Calculated properties

HSE06-D3//r2SCAN+rVV10 predicts that N₂H₄ on α-cristobalite SiO₂(101) with 4.9 single silanols per nm² (not dissociated, surface concentration 0.61E14 cm-2) (remark: the same calculation in r2SCAN+rVV10 missed its lab check) has an Ead (negative values indicate attraction to the surface) of -0.91 eV.
RPBE-D3//r2SCAN+rVV10 gives atomic Cl adsorbed on Si(100)-(2×1), with one H on each dimer atom (coverage 0.85 per nm²) (remark: not checked against measurements; a bond of the surface opens) an Ead (negative values indicate attraction to the surface) of -1.97 eV and an energy of adsorption from half an isolated Cl₂ molecule of -0.68 eV.
RPBE-D3//r2SCAN+rVV10 predicts that SiH3 adsorbed on amorphous HfO2 with 6.7 OH per nm² (coverage 0.84 per nm², intact) (remark: not checked against measurements; one small patch, and a learned potential made the glass) has an Ead (negative values indicate attraction to the surface) of -0.67 eV.
ωB97M-V//r2SCAN+rVV10 predicts that Hf(NEtMe)4 adsorbed on hydroxylated bixbyite Y2O3(111), with 3.1 bridging OH per nm² (not dissociated, surface concentration 0.52E14 cm-2) (remark: not checked against measurements; at best metastable, as a reacted form is lower in r2SCAN+rVV10; a bond of the surface opens) has an Ead (negative values indicate attraction to the surface) of -2.37 eV.
rev-vdW-DF2//r2SCAN+rVV10 gives BCl₃ on clean Si₀.₅Ge₀.₅(100), p(2×2) reconstruction with asymmetric (buckled) dimers (not dissociated, surface concentration 0.82E14 cm-2) (remark: the same calculation in r2SCAN+rVV10 missed its lab check; one random arrangement of the alloy; at best metastable, as a reacted form is lower in r2SCAN+rVV10) an Ead (negative values indicate attraction to the surface) of -0.39 eV.
HSE06-D3//r2SCAN+rVV10 gives 1-dimethylamino-2-methyl-2-propanol adsorbed on hydroxylated α-Al2O3(0001), with 15.3 bridging OH per nm² (not dissociated, surface concentration 0.73E14 cm-2) (remark: not checked against measurements) an Ead (negative values indicate attraction to the surface) of -1.12 eV.
rev-vdW-DF2 predicts that InCl₃ adsorbed on clean cubic TaN(100) (distorted) (not dissociated, surface concentration 0.65E14 cm-2) (remark: the same calculation in r2SCAN+rVV10 missed its lab check; partly dissociated, with a bond stretched by over 18%; the thin slab distorts; counts from the monomer, though the vapour can be largely dimers; the surface is metastable, as it has a lower form; at best metastable, as a reacted form is lower in r2SCAN+rVV10) has an Ead (negative values indicate attraction to the surface) of -5.14 eV.
optB88-vdW//rev-vdW-DF2 gives surface-bound SiCl₂I₂ on silicon-terminated NiSi₂(111) (remark: the same calculation in rev-vdW-DF2 missed its lab check) an adsorption energy, with more negative values meaning stronger binding of -0.73 eV and an energy of formation from HCl(g), SiH₄(g), HI(g) and H₂(g) of -3.68 eV.
optB88-vdW//rev-vdW-DF2 predicts that Si₂H₆* on Si-terminated tetragonal MoSi₂(112) with O* preadsorbed at 12.1 nm⁻² (slab area 1.24 × 10⁻¹⁴ cm² per cell) (remark: the same calculation in rev-vdW-DF2 missed its lab check on clean surfaces; the surface itself rearranges; the layer has a lower arrangement that the search missed; may include a further rebuilding of the surface) has an adsorption energy, with more negative values meaning stronger binding of -0.74 eV.
r2SCAN+rVV10 gives W(CO)6 adsorbed on bare Ge(100), with buckled dimers (p(2×2)) (coverage 0.78 per nm², intact) (remark: this method missed its lab check; at best metastable, as a reacted form is lower in r2SCAN+rVV10) an Ead (negative values indicate attraction to the surface) of -0.51 eV.
r2SCAN+rVV10//rev-vdW-DF2 predicts that TiCpCl3 adsorbed on Si-terminated C54-TiSi2(111) precovered with 8.8 Cl per nm² (slab area 1.36 × 10⁻¹⁴ cm² per cell) (remark: the same calculation in rev-vdW-DF2 missed its lab check on clean surfaces; the surface itself rearranges; the layer rearranges into a lower form than its reference; the search may have missed a lower arrangement of the layer; may include a further rebuilding of the surface) has an adsorption energy, with more negative values meaning stronger binding of -0.64 eV and a change in adsorption energy relative to the clean surface (positive = weaker binding) of -0.05 eV.
RPBE//rev-vdW-DF2 gives HCOOH adsorbed on Ru(10-15) precovered with 0.6 cymene per nm² (1.69 nm² cell, cymene: p-cymene) (remark: the same calculation in rev-vdW-DF2 missed its lab check on clean surfaces; an adsorbed state may be short-lived; the search may have missed a lower arrangement of the layer) an adsorption energy, with more negative values meaning stronger binding of -0.42 eV.
r2SCAN+rVV10//rev-vdW-DF2 gives CH₃CH₂I on the (110) surface of tungsten (remark: the same calculation in rev-vdW-DF2 missed its lab check) an adsorption energy, with more negative values meaning stronger binding of -1.56 eV and a formation energy relative to CH₄(g), HI(g) and H₂(g) of -0.17 eV.
vdW-DF2 gives (3-aminopropyl)triethoxysilane adsorbed on bare Mo(110) (not dissociated, surface concentration 0.65E14 cm-2) (remark: the same calculation in r2SCAN+rVV10 missed its lab check) an Ead (negative values indicate attraction to the surface) of -1.58 eV.
optB88-vdW//rev-vdW-DF2 predicts that Ni(CH2CHCH2)2 adsorbed on Ni/Si-terminated NiSi(111) (remark: the same calculation in rev-vdW-DF2 missed its lab check) has an adsorption energy, with more negative values meaning stronger binding of -3.25 eV and an E_form (ref. Ni(s), CH₄(g), H₂(g)) of 4.02 eV.
optB88-vdW//rev-vdW-DF2 gives CH3NCH2 adsorbed on Co/Si-terminated CoSi(100) (remark: the same calculation in rev-vdW-DF2 missed its lab check) an adsorption energy, with more negative values meaning stronger binding of -1.84 eV and a formation energy relative to CH₄(g), NH₃(g) and H₂(g) of 1.21 eV.
r2SCAN+rVV10 gives C2H4 adsorbed on bare AlN(10-10) (coverage 1.08 per nm², intact) (remark: not checked against measurements) an Ead (negative values indicate attraction to the surface) of -1.70 eV.
RPBE-D3//r2SCAN+rVV10 predicts that O₂/anatase-TiO₂(101), clean surface (not dissociated, surface concentration 0.86E14 cm-2) (remark: not checked against measurements) has an Ead (negative values indicate attraction to the surface) of -0.09 eV.
RPBE-D3//r2SCAN+rVV10 predicts that adsorbed NO on a hydroxylated rutile SnO₂(110) slab with 4.7 terminal OH and 4.7 bridging OH per square nanometre (not dissociated, surface concentration 0.78E14 cm-2) (remark: not checked against measurements; the gap nearly closes, so it's sensitive to the cell and method; depends on the slab's thickness) has an Ead (negative values indicate attraction to the surface) of -0.22 eV.
ωB97M-V//r2SCAN+rVV10 gives hexafluorobutadiene adsorbed on a free monolayer of h-BN (not dissociated, surface concentration 0.74E14 cm-2) (remark: not checked against measurements) an Ead (negative values indicate attraction to the surface) of -0.47 eV.
rev-vdW-DF2 gives SiHCl₃ adsorbed on RhSi(011) (MnP type, b < a < c setting) with Si termination (remark: this method missed its lab check) an adsorption energy, with more negative values meaning stronger binding of -0.49 eV and a formation energy relative to HCl(g), SiH₄(g) and H₂(g) of -2.91 eV.
r2SCAN+rVV10//rev-vdW-DF2 gives O₃ on EtCp-precovered Rh(111) (1.9 EtCp/nm²) (slab area 1.57 × 10⁻¹⁴ cm² per cell) (remark: the same calculation in rev-vdW-DF2 missed its lab check on clean surfaces; the energy of spin polarization is rev-vdW-DF2's; includes a transfer of charge that depends on the cell, and is probably overstated; an adsorbed state may be short-lived; only a state on top of the layer, and a chemisorbed one may have been missed; it may split as it lands; the slab's lower magnetic state isn't used) an adsorption energy, with more negative values meaning stronger binding of -0.92 eV.
RPBE-D3//r2SCAN+rVV10 predicts that benzotriazole adsorbed on amorphous Si3N4 with 4.3 NH2 and 4.3 NH per nm² (not dissociated, surface concentration 0.86E14 cm-2) (remark: not checked against measurements; one small patch, and a learned potential made the glass; the surface is metastable, as it has a lower form) has an Ead (negative values indicate attraction to the surface) of -1.07 eV.
optB88-vdW//rev-vdW-DF2 predicts that Ir(acac)3 adsorbed on Si-terminated IrSi(011) (axes b < a < c) (acac: acetylacetonate) (remark: the same calculation in rev-vdW-DF2 missed its lab check) has an adsorption energy, with more negative values meaning stronger binding of -2.11 eV and a formation energy ΔEf with respect to solid iridium and gaseous CH₄, H₂O and H₂ of 14.57 eV.